Simulation summary

NiPtGe4 (space group P21212), (2,2) superlattice by DFT-r2SCAN => computed band gap E_g 0.00 eV
Ba2LiCuAs2 (space group C2/m), (1,1) superlattice by DFT-HSE06 => computed band gap E_g 0.87 eV
Mg2Sn2SbPAs2 (space group P1), (1,1) superlattice by HSEsol => computed band gap E_g 1.13 eV
MoWGe4 (space group Cmmm), (1,1) superlattice by PBEsol+DMFT => computed band gap E_g 0.00 eV
UCuP2 (space group P4/nmm) by DFT-HSE06 => computed band gap E_g 0.00 eV
TaPd5 (space group C2/m) by LAK => computed band gap E_g 0.00 eV
cobalt digermanide (space group I4/mcm) by DFT-r2SCAN => computed band gap E_g 0.00 eV [measured: CoGe2 (phase not stated): band gap 0 eV (metallic, no gap)]
CoAgCu4 (space group Amm2), (1,1) superlattice by HISS => computed band gap E_g 0.00 eV
Ir4GaSn2Pb (space group P-6m2), (1,1) superlattice by DFT-HSE06 => computed band gap E_g 0.00 eV
cobalt disilicide (space group I4/mcm) by DFT-r2SCAN => computed band gap E_g 0.00 eV
RbKH2S2O6 (space group P-1), 2 + 2 superlattice by B3LYP (remark: doubtful: differences from other cells or methods may come from unequal k-meshes, smearings or other settings) => computed band gap E_g 6.83 eV
Ca3MgC (space group Pm-3m) by DFT-r2SCAN => computed band gap E_g 0.00 eV
YLuBi2O8 (space group P-1), 2 + 2 superlattice by r2SCAN+rVV10 (remark: doubtful: the result may owe much to the strain of another method's geometry) => computed band gap E_g 1.28 eV
BaSrSn2N4 (space group I-4), (1,1) superlattice by r2SCANh => computed band gap E_g 2.39 eV
Y2Co3RuSi4 (space group P-4m2) by DFT-HSE06 => computed band gap E_g 0.00 eV
HfSeTe (space group P-3m1) by r2SCAN+D3(BJ) (remark: doubtful: the gap is so narrow that the bands may be crossed or inverted) => computed band gap E_g 0.07 eV
Y2Co3RuSi2Ge2 (space group Pm), 2 + 2 superlattice by DFT-r2SCAN => computed band gap E_g 0.00 eV
Zn2VSe2S2 (space group P-4), (2,2) superlattice by AM05 => computed band gap E_g 0.00 eV
Po2Bi2S, 2D sheet, 2L, parallel, top-layer Po over bottom-layer S by r2SCAN+D4 => computed band gap E_g 0.61 eV
SrMg2AsP (space group Cmme), (2,2) superlattice by DFT-HSE06 => computed band gap E_g 1.07 eV
CsAg2IBrCl (space group Pmmn), 2 + 2 superlattice by DFT-r2SCAN => computed band gap E_g 2.66 eV
L12 PtNi3 by PBEsol+DMFT => computed band gap E_g 0.00 eV
boron monoselenide, 2D sheet, 2L, parallel, top-layer Se over bottom-layer B by r2SCAN+D3(BJ) => computed band gap E_g 2.59 eV
Ni5CuIn2 (space group R-3m) by DFT (LDA) => computed band gap E_g 0.00 eV